DFT results

Ca2Au2AsP in No. 156, +3.6% shear strain between [0001] and [11-20] by vdW-DF-cx → E_strained − E_unstrained 2.509 meV per atom, shear component of the stress tensor 1.050 GPa
CdAs2 in No. 98, -4.5% biaxial strain in the (110) plane by r2SCAN meta-GGA → E_strained − E_unstrained 38.53 meV per atom, mean in-plane stress σ_∥ (positive = tensile) -5.820 GPa
AgCd2InS4 in No. 121, -4.5% biaxial strain in the (001) plane by PET-OMat-S (machine-learned potential) → E_strained − E_unstrained 16.25 meV per atom, mean in-plane stress σ_∥ (positive = tensile) -2.294 GPa
cubic CaSiO3 perovskite in Pm-3m, +1.5% biaxial strain in the (110) plane by DFT (PBEsol) → E_strained − E_unstrained 6.642 meV per atom, mean in-plane stress σ_∥ (positive = tensile) 7.587 GPa
La4Se3O4 in No. 38, -0.8% biaxial strain in the (010) plane by PET-MAD-S 1.6 (machine-learned potential) → E_strained − E_unstrained 1.168 meV per atom, mean in-plane stress σ_∥ (positive = tensile) -1.123 GPa
ZnSiN2 in No. 122, +2.4% biaxial strain in the (001) plane by PET-OMAD-S (machine-learned potential) → E_strained − E_unstrained 9.452 meV per atom, mean in-plane stress σ_∥ (positive = tensile) 5.973 GPa
SrAl2O4 in No. 5, -0.75% biaxial strain in the (010) plane by r2SCAN meta-GGA → E_strained − E_unstrained 0.733 meV per atom, mean in-plane stress σ_∥ (positive = tensile) -1.135 GPa
Zr2Ag3 in No. 129, +2% biaxial strain in the (100) plane by HSE06 hybrid DFT (remark: doubtful) → E_strained − E_unstrained 4.043 meV per atom
Fe4Al3 in No. 139, +4.5% uniaxial strain along [001] by MEAM (force field) → E_strained − E_unstrained 7.900 meV per atom, uniaxial stress σ (positive in tension) 4.479 GPa
BeCdZn2S4 in No. 160, +1.5% biaxial strain in the (0001) plane by MACE-MPA-0 (machine-learned potential) → E_strained − E_unstrained 3.566 meV per atom, mean in-plane stress σ_∥ (positive = tensile) 1.854 GPa
rutile IrO2, -1.2% biaxial strain in the (110) plane by PET-OMAD-S (machine-learned potential) → E_strained − E_unstrained 6.916 meV per atom, mean in-plane stress σ_∥ (positive = tensile) -9.001 GPa
delta-Al3Ni2 in P-3m1, +2.25% shear strain between [0001] and [11-20] by MACE-MPA-0 (machine-learned potential) → E_strained − E_unstrained 1.926 meV per atom, shear component of the stress tensor 1.975 GPa